Computed values

Cl_i near the a-Al2O3/a-InGa3Zn2O8 interface, 1.3 Å into the amorphous InGa3Zn2O8 from interface 2, bonded to 1 Ga + 1 In + 1 Zn at charge +1, bonded to 1 Ga + 1 Zn at charge -1 | HISS (remark: one site in one model; includes a wider rearrangement of the stack; involves a charge at which the stack's own anions bond to each other; the defect moves or rebonds away from this site; not converged with the cell's size; the same calculation in HSE06 missed its lab check) | transition level above valence band of amorphous InGa3Zn2O8 (+1/-1): 2.19 eV